Calculated properties

| Compound | Space group | Theory | Remark | Highest-frequency Γ mode without LO–TO splitting [cm-1] |
|---|---|---|---|---|
| Ti2Ta5 | R-3m | MACE-MPA-0 (machine-learned potential) | without LO-TO splitting | 200 |